Simulation summary

We ran PBEsol on Bi_W in trigonal C5Mo2Ta2W (#156) (1-in-4 replacement) and found that its D(E) averaged from about 0.4 eV below to about 0.4 eV above E_F is 0.402 states/eV per atom. We ran PBE on the (11-20) surface of Al2NP (P3m1) (5.2 Å film) and found that its E_vac − E_CBM is 3.97 eV. We ran r2SCAN on WGeSi (Cmcm) (remark: doubtful: it includes the strain energy of another functional's geometry) and found that its enthalpy of formation is -0.06 eV per atom. When YSc2N3 (Immm) is calculated with RPBE (remark: doubtful: it includes the strain energy of another functional's geometry), the enthalpy of formation is -1.61 eV per atom. We ran PBEsol on a rhombohedral GePt2SiTi2(11-20) slab (#160) (10.4 Å slab) and found that its surface energy σ is 2.23 J/m^2. We ran r2SCAN+rVV10 on triclinic Co3IrRh2 (#1) and found that its D(E) averaged from about 0.4 eV below to about 0.4 eV above E_F is 0.943 states/eV per atom, its spin polarization near E_F is -26.62 % and its highest spin magnetic moment among all atomic sites is 2.165 μB. We ran PBEsol on Cu_Ni in NiSnZr half-Heusler (25% Cu doping) (remark: doubtful) and found that its total spin moment per cell is 0.277 μB and its highest spin magnetic moment among all atomic sites is 0.025 μB. We ran GFN1-xTB (tight binding) on Fe substituting for Nb in NbWS2Se2 (P3m1) (1 in 4) and found that its D(E) averaged from about 0.4 eV below to about 0.4 eV above E_F is 0.338 states/eV per atom. We ran PBEsol on the (001) surface of CdSe2O5 (C2/c) (7.8 Å film) and found that its ionization potential (IP) is 6.60 eV. When a hexagonal N2TiZr(11-20) slab (#187) (9.2 Å slab) is calculated with LDA, the D(E) averaged from about 0.2 eV below to about 0.2 eV above E_F is 0.533 states/eV per atom. When NaAu (Pm-3m) is calculated with PBE, the cell volume per atom is 21.8 Å³ per atom. We ran MACE-MPA-0+D3(BJ) (machine-learned potential) on NaLi2Sb (P63mc) and found that its cell volume per atom is 21.5 Å³ per atom.